DFT results

## monoclinic HgGa2S2Se2 (C2, #5)
PET-OMat-S (machine-learned potential) results
G_VRH: 20.01 GPa
Hill-averaged Young's modulus: 50.13 GPa
VRH Poisson's ratio: 0.253

## Ta3WMo2, thin film exposing the (100) face, slab thickness of about 9 Å, indexed in the ordered cell, Mo atoms nearest the surface replaced with Ru
TM results
workfunction: 4.67 eV

## ScNiGa (Imma)
HSE06 results
calculated E_gap: 0.00 eV

## Rb2KOCl (Cmcm), neutral Rb vacancy, 30-atom cell
Hartree-Fock results
remark: doubtful: the run may have ended in a false, metastable or unconverged electronic or spin state
maximum local spin moment: 0.898 Bohr magnetons